- monoclinic In2ZrSe3 (P21/m): r2SCAN+rVV10 layer strain upon isolation from the bulk 0.0 %, stacking period per layer in the parent crystal 9.03 angstrom, nearest atom-pair distance across the interlayer gap 3.60 angstrom
- rhombohedral Ba2RhGa (R3m): r2SCAN+rVV10 layer strain upon isolation from the bulk 1.2 %, stacking period per layer in the parent crystal 8.73 angstrom, nearest atom-pair distance across the interlayer gap 5.02 angstrom